At the transition-state theory on rev-vdW-DF2//r2SCAN+rVV10 level, the reaction N-H* + MoCl5 → N-MoCl4* + HCl at a full inhibitor layer of butanoic acid (bound by nPrCOOH + NH2* → C4H7O2* + NH3; 4.3 per nm²), less one molecule per cell, on a-Si3N4 slab terminated by NH2 (4.3 nm⁻²) and NH (4.3 nm⁻²) (1.16 nm² surface unit cell, gas-phase pressure of 10 Pa) (remark: not checked against measurements; from a constrained structure, not a true saddle; its edge-sharing tetrahedra may be unusually reactive; one patch of a glass that a learned potential made; the separated products may be too high; the slab has a lower form; the true top may be higher; with estimated vibrations) shows a log10 of the net rate per site in s⁻¹, ignoring competing reactions (250 °C) of -7.0, a log10 of the net rate per site in s⁻¹, ignoring competing reactions (400 °C) of -5.8 and a log10 of the net rate per site in s⁻¹, ignoring competing reactions (550 °C) of -5.0.
At the scalar-relativistic CCSD(T) level, a free pair of neutral hydrogen and bromine atoms (lowest-lying state found, measured from the free-atom dissociation limit) (remark: not checked against measurements) shows an interaction energy (0.05 Å apart) of 6785.3 eV, an interaction energy (0.07 Å apart) of 4251.5 eV, an interaction energy (0.1 Å apart) of 2494.6 eV, an interaction energy (0.125 Å apart) of 1740.3 eV, an interaction energy (0.15 Å apart) of 1266.8 eV and an interaction energy (0.2 Å apart) of 724.7 eV.
At the LAK on r2SCAN geometries level, an In atom (bonded to 5 O; 3.89 Å from the defect) at interstitial H (charge -1; as H on metal; nearest metals Ga at 1.6 Å, Ga at 2.5 Å, In at 2.7 Å, Ga at 3.2 Å and Ga at 3.8 Å) in low-density amorphous InGaZnO4 (5.24 g/cm³) (remark: such values missed their lab check, which had only other elements; a learned potential made the glass; usually not the lowest form at this charge) shows a quadrupole coupling C_Q of ¹¹⁵In of -136 MHz.
According to r2SCAN + Landauer transport, the bcc Mo(110) / about 4 Å of melt-quenched MoO2 / bcc Mo(110) junction (mean of 3 small samples, listed from the bottom up, close-packed rows parallel) (remark: this method missed its lab check on sharp joins of pure metals; a learned potential made the glass; the film has reacted with the leads) has a specific resistance of 3.53 fΩ m².